DFT results

Ba3CaLa2N4 (Pm) by PET-OMat-S (machine-learned potential) (remark: doubtful: it includes the strain energy of another functional's geometry) → formation energy referenced to the R-3m phases of Ca2LaN2 and Ba2LaN2 2.248 meV/atom